{"compound": "orthorhombic CsFe₂Se₃", "space_group": "Cmcm, orthorhombic", "method": "r2SCAN+rVV10", "DOS effective mass m_d* of the conduction band [m_0]": 7.2, "conduction-band effective DOS at 300 K [cm⁻³]": 4.8e+20, "energy separation to the next conduction band of the same spin [eV]": 0.00, "hole eff. mass [m_0]": 2.5, "DOS effective mass m*_DOS (holes) [m_0]": 3.4, "effective valence band density of states (300 K) [cm⁻³]": 1.5e+20}
{"compound": "antiperovskite Gd₃AlC", "method": "r2SCAN meta-GGA", "α_s (opaque sample) [%]": 53, "visible light transmittance of a 10 nm film [%]": 26, "average imaginary part of the interband relative permittivity (800–2500 nm)": 21}
{"compound": "tetragonal BaAu₆Si₂", "space_group": "P4/mmm, tetragonal", "method": "r2SCAN meta-GGA", "Drude plasma energy ħΩ_p [eV]": 4.84, "rms Fermi velocity ⟨v_F²⟩^(1/2) [×10⁵ m/s]": 8.41, "bulk resistivity × electron mean free path [×10⁻¹⁶ Ω m²]": 18.3, "plasma frequency along the direction where it is lowest [eV]": 4.04, "Drude plasma energy (maximum over directions) [eV]": 5.19, "figure of merit ρλ along the optimal transport axis [×10⁻¹⁶ Ω m²]": 16.1}
{"compound": "monoclinic BaPdP", "space_group": "P2₁/c, monoclinic", "method": "r2SCAN+rVV10", "average volume per atom [A^3/atom]": 24.9}